First-principles data

Q: What does DFT (r2SCAN) give for WMo3Sr2S12 [C2]?
A: The mean distance from W to its 7 nearest neighbours is 2.462 Å and the mean distance from Mo to its 7 nearest neighbours is 2.469 Å.